HSE06 on r2SCAN geometries gives an O atom (bonded to 2 In and 2 Zn; 3.73 Å from the defect) at an O vacancy holding two H (charge +2; as one H on metal and a hydroxyl; the missing O was bonded to 2 In and 1 Ga; nearest metals Ga at 1.8 Å, In at 2.4 Å, Zn at 2.9 Å, In at 3.0 Å and In at 3.7 Å) in InGaZnO4 (amorphous, quench rate = 270 K/ps) (remark: such values missed their lab check; a learned potential made the glass) a NQCC C_Q for ¹⁷O of 5.51 MHz.